Simulation summary

| compound | system | functional | remark | ⁷¹Ga NMR quadrupolar coupling parameter C_Q [MHz] | ηQ |
|---|---|---|---|---|---|
| amorphous In-Ga oxide (In:Ga = 1:5) | Ga atom (neighbours O at 1.93, 1.94, 1.97 and 2.03 Å; H at 1.58 Å; nearest metal Ga at 2.73 Å; 1.58 Å from the defect) at an O vacancy holding two H (charge 0; as two H on metals; the missing O was bonded to 3 Ga; nearest metals Ga at 2.0 Å, Ga at 2.0 Å, Ga at 2.5 Å, Ga at 3.2 Å and Ga at 3.6 Å) | DFT-r2SCAN | such values missed their lab check; a learned potential made the glass; the sign means little, as η is near 1 | -28.9 | 0.96 |
| amorphous InGaZnO4 with a low mass density of 5.53 g cm⁻³ | Ga atom (bonded to 4 O; 3.08 Å from the defect) at interstitial H (charge -1; as H on metal; nearest metals Zn at 1.6 Å, Zn at 2.0 Å, Zn at 2.6 Å, Ga at 3.1 Å and Ga at 3.2 Å) | DFT-r2SCAN | such values missed their lab check; a learned potential made the glass; usually not the lowest form at this charge | -18.8 | 0.18 |